With r2SCAN, we obtain for C on O's site with added H near the interface of amorphous Al2O3 on amorphous InGaZn4O7 (6.6 Å into the amorphous InGaZn4O7 from interface 1) (remark: one site in one model; a nearby site is lower; a lower state of another sort isn't counted; includes a wider rearrangement of the stack; an unsure charge correction; the passivant doesn't stay bonded at the defect; its depth differs with its charge; not checked against measurements) a H binding energy relative to interstitial H 6.9 Å into a-InGaZn₄O₇, positive if bound, EF at the VBM of a-InGaZn₄O₇ of -0.38 eV and an Eb(H) referenced to H interstitial 6.9 Å inside a-InGaZn₄O₇, bound > 0, EF = midgap of a-InGaZn₄O₇ of -0.38 eV.